Simulation summary

adsorbate-free Ru (0001) facet, surface Ru atom (bonded to 9 Ru, and to C and W of the adsorbate; level with the adsorbate-free surface's top heavy atom) beside intact adsorbed W(CO)6, coverage 0.99 per nm² / r2SCAN ΔSCF on r2SCAN+rVV10 geometries (remark: its lab check passed, but had no case like this; at best metastable, as a reacted form is lower) / Ru 3d5/2 BE (vs. E_F, one-point calibration to experiment) 279.68 eV / Ru 3d5/2 core-level shift with respect to the substrate line -0.32 eV / Ru 3d5/2 core-level shift excluding final-state screening, relative to the same line of the substrate -0.40 eV / relaxation contribution to the Ru 3d5/2 chemical shift with respect to the substrate peak 0.08 eV